Computed values

crystal	functional	result
P-6m2 WC (11-20)/Fm-3m Rh (111) junction, lattice match 4	r2SCAN+rVV10	work of separation 5.12 J m⁻²; shortest distance across the interface 1.99 Å; ΔΦ (WC relative to Rh) -0.516 eV
Fm-3m CdO(100) on Pmc21 AlInN2(010) [wurtzite (10-10)]	r2SCAN+rVV10	work of separation 1.40 J m⁻²; shortest distance across the interface 2.23 Å; interface dipole barrier -1.09 eV